When the reaction CoCp(CO)* → Co(Cp)* + CO* on Co/Si-terminated CoSi2(110) is calculated with rev-vdW-DF2, the length of the breaking Co-C bond in the transition state is 2.36 Å, the transition-state imaginary-mode wavenumber with immobile slab atoms, sign dropped is 135 cm⁻¹, the net charge on the adsorbate at the saddle point (Bader partitioning) is -0.16 e and the zero-point energy correction to the forward activation energy is -0.01 eV. When the reaction Co(Cp)* → Co* + (Cp)* on Al/Co-terminated CoAl(110) is calculated with rev-vdW-DF2 (remark: a much lower path may exist; DFT didn't follow the whole path), the length of the breaking Co-C bond in the transition state is 2.05 Å, the transition-state imaginary-mode wavenumber with immobile slab atoms, sign dropped is 36 cm⁻¹, the net charge on the adsorbate at the saddle point (Bader partitioning) is -0.85 e and the zero-point energy correction to the forward activation energy is -0.10 eV.